First-principles data

bare (100) face of TiN, O atom (in CO; bonded to C) of the adsorbed product of the step CCTBA → CO* + C11H10Co2O5* (CCTBA dissociates at its Co-C bond), adsorption density 0.86 nm⁻² | r2SCAN ΔSCF on r2SCAN+rVV10 geometries (remark: not checked against measurements; the product may have lower forms) | ΔE_B(O 1s) + Φ(adsorbate-free surface), relative to gaseous Co2(CO)6(HC≡CtBu), O bonded to C -3.55 eV | initial-state part of the O 1s shift (relative to O bonded to C in gaseous CCTBA, after adding the adsorbate-free surface's work function) -0.66 eV | final-state (screening) part of the O 1s shift (relative to O bonded to C in gaseous CCTBA, after adding the adsorbate-free surface's work function) -2.89 eV
Co(acac)2 adsorbed on Co/Si-terminated CoSi(100) precovered with 20.5 Co per nm², 1.56 nm² cell, acac: acetylacetonate | optB88-vdW//rev-vdW-DF2 (remark: the same calculation in rev-vdW-DF2 missed its lab check on clean surfaces) | chemisorption or physisorption energy (negative if bound) -3.82 eV | weakening of adsorption relative to the clean surface (positive if weaker) -0.79 eV